Computed values

compound, symmetry, method, remark, mixing energy relative to LaSe2 and LaS2 in the Immm structure [meV per atom]
La2SeS3, Imm2, HISS+SOC, doubtful: it includes the strain energy of another functional's geometry, -16.96
monoclinic LaSeS, No. 8, HSE, doubtful: it includes the strain energy of another functional's geometry, 17.42